Within ωB97M-V/SMD//B3LYP-D4, the second transition state in the aqueous cleavage of the Ti-O bond of Ti(OH)3-OTi(OH)3 (a cluster model of TiO2) by HF2⁻ (2 further explicit waters, etchant at 1 mol/L, a path on which the metal first binds the new group; at this point: Ti-F forms) is found to have a Ti–O(leaving group) Wiberg bond index of 0.74, a partial charge on the central Ti from IAO population analysis of 1.42 e, an IAO charge q(O) of the leaving atom of -0.74 e and a Ti-F Wiberg bond order (forming bond) of 0.14.